Computed values

a-InGaZnO₄ at a low density of 4.75 g/cm³, O atom (bonded to 3 In; 2.62 Å from the defect) at an O vacancy (charge +2; the missing O was bonded to 2 In and 1 Ga; nearest metals Ga at 2.0 Å, In at 2.4 Å, Zn at 2.8 Å, Ga at 2.8 Å and In at 2.8 Å) by r2SCAN meta-GGA (remark: such values missed their lab check; a learned potential made the glass; includes a lasting rearrangement of the glass) → electric quadrupole coupling constant C_Q of the O-17 nucleus 6.03 MHz, quadrupolar asymmetry 0.42